HSE06 gives an added F atom (bonded to 1 Si at 1.70 Å and 1 Al at 1.82 Å with an angle of 112°; 0.6 Å into the amorphous Al2O3 from the interface) at an O vacancy with added 2 F (charge 0; 0.2 Å into the amorphous Al2O3 from the interface) in a stack of Al2O3 on SiO2 (both amorphous) (remark: one small model of the interface) a ground-state intrinsic atomic orbital charge q_IAO of F of -0.45 e.